DFT results

ZnLuPO (space group R-3m), +2.4% [0001] uniaxial strain | MACE-MPA-0 (machine-learned potential) | average volume per atom: 16.2 Å3/atom